Simulation summary

Al2Sc [Fd-3m, #227], Sc vacancy (V_Sc) by GGA-PBEsol (remark: the same calculation in r2SCAN missed its lab check on diffusion in compounds) → migration energy barrier 0.90 eV, diffusion activation energy Q, E_f + Em, stoichiometric composition at 300 °C 3.01 eV
InGaZnO4 in a low-density amorphous state at 5.24 g/cm³, Zn atom (neighbours O at 1.90, 1.95, 2.03 and 2.30 Å; H at 1.76 Å; nearest metal Ga at 2.90 Å; 1.76 Å from the defect) at interstitial H (charge 0; as H on metal; nearest metals Zn at 1.8 Å, In at 2.7 Å, In at 3.0 Å, Zn at 3.4 Å and Zn at 3.5 Å) by LAK on r2SCAN geometries (remark: a learned potential made the glass; this form is never the stable one in HSE06) → s-orbital spin population in the atom's PAW sphere -0.008 electrons, on-site p spin magnetisation within the PAW radius 0.028 electrons, net spin of d character in the atom's projector augmented-wave sphere 0.075 electrons